Crystal & Space group & System & experiment & Method & Remark & Conduction-band effective mass [m0] \\
\hline
Al$_5$As$_4$Sb & I-4, No. 82 & +2.25% uniaxial deformation along [001], cell otherwise fixed & - & HSE06 & - & 0.32 \\
C$_3$H$_3$BrN$_2$S$_3$ & P2$_1$/m, No. 11 & -1.5% equibiaxial strain in (001) & - & rVV10 & doubtful & 3.65 \\
2H delafossite silver aluminium oxide & - & shear strain of +1.2% between the [11-20] and [1-100] directions & - & PBEsol & - & 0.49 \\
C$_6$N$_6$O$_3$ & P2$_1$, No. 4 & +2.25% (001) biaxial strain, out-of-plane dimension fixed & - & r2SCAN+rVV10 & - & 2.65 \\
AgInGeSe4 & I-4 & - & - & HSE06 & - & 0.17 \\
γ-glycine (C$_2$H$_5$NO$_2$) & - & under 2 GPa & - & r2SCAN+D3(BJ) & - & 2.07 \\
cubic potassium metatantalate & - & +1% (110) biaxial strain, out-of-plane dimension fixed & unstrained KTaO3 (perovskite, Pm-3m): electron mass 0.8 m_e (density-of-states, Seebeck coefficient) & PBEsol & - & 0.39 \\
MgPb4Zn2Te7 & Imm2 & - & - & PBEsol & doubtful: the gap is so narrow that the bands may be inverted & 1.04 \\
ScGaInYN$_4$ & Pm, No. 6 & - & - & AK13 & - & 0.47 \\
LaInHgS3 & Cmcm & +1% uniaxial strain along [100] & - & PBEsol & - & 0.51 \\
Cs$_2$Te$_3$ & Cmc2$_1$, No. 36 & +2% uniaxial deformation along [100], cell otherwise fixed & - & SCAN & - & 0.42 \\
ZnAl$_4$P$_4$S & R3m, No. 160 & - & - & rSCAN & - & 0.35 \\
KBaAs & F-43m & on the lattice of KBaSb & - & SOGGA & - & 0.20 \\
strontium orthovanadate & R-3m, No. 166 & +3% equibiaxial strain in (0001) & - & LDA & - & 1.81 \\
alpha-SnSe & Pnma & - & - & r2SCAN+rVV10 & - & 0.22 \\
Hf$_3$S$_4$Se$_2$ & - & free-standing 2D crystal & - & PBEsol & doubtful & 0.34 \\